DFT results

PET-OMat-S (machine-learned potential) gives Ga5N2PAs2 (R3m) a VRH shear modulus G of 41.64 GPa, a Young's modulus (Voigt–Reuss–Hill average) of 106.5 GPa, an elastic stiffness constant C11 of 129.4 GPa, an elastic stiffness constant C12 of 54.32 GPa, an elastic stiffness constant C13 of 44.96 GPa and an elastic stiffness constant C33 of 181.5 GPa.
GGA-PBEsol gives Sc4InC2S (P-6m2) a lowest ω_opt(Γ) (< 0 if imaginary) of 64.07 cm-1.
r²SCAN+D4 gives Sr5AgO6 (C2/m) a formation energy of -2.49 eV per atom.
HSE gives BaRhAg2In4 (R-3m) (remark: doubtful: it includes the strain energy of another functional's geometry) a formation energy of -0.34 eV per atom.
r²SCAN predicts that Ba2Zn4InGe3 (P-4m2) has a mean density of states in a window of roughly ±0.4 eV centred on E_F of 0.265 states/eV per atom.
r²SCAN+D3(BJ) gives a sheet of AuGaBrI3 (P1) (1 layer) a cleavage energy of 0.22 J m⁻².
HSE gives ordered Zn0.5Cd0.5Se (Pmn2_1) a density ρ of 5.144 g/cm3, an average nearest-neighbor distance ⟨d_NN⟩ of 2.521 Å, a cell length a of 4.193 Å, a cell length b of 7.372 Å, a lattice constant c of 7.012 Å and an average distance from Zn to its 4 nearest neighbors of 2.502 Å.
GAM gives a neutral Ru-site vacancy (VRu) in Sr2RuFeO6 (C2/m) (40-atom supercell) a calculated highest occupied to lowest unoccupied eigenvalue gap of 0.000 eV.
PBEsol0 predicts that a substitutional Te impurity at the Nb site (TeNb) in scheelite yttrium niobate (sublattice concentration 1/10) has a calculated largest energy gap near the Fermi level of 2.429 eV, a calculated highest occupied to lowest unoccupied eigenvalue gap of 2.332 eV, a net magnetic moment of the simulation cell (spin only) of 1 μ_B and a max. atomic spin moment m_s of 0.167 μ_B. Experimentally, undoped YNbO4 (C2/c) has an optical gap of 4.3 eV (luminescence excitation spectrum).
HSE gives Ga3Al2InSb3As3 (P1) (remark: doubtful: it includes the strain energy of another functional's geometry) an E_mix (ref. GaInSbAs and GaAlSbAs, both Pmm2) of 0.787 meV per atom.
r²SCAN+rVV10 predicts that the (1 1 1) facet of Ni6BSn2 (Fm-3m) (film thickness 13.0 Å) has a mean density of states in a window of roughly ±0.2 eV centred on E_F of 0.655 states/eV per atom.
HSE gives the (0 1 0) facet of Zr5In (Cmmm) (film thickness 20.4 Å) a calculated bandgap of 0.00 eV.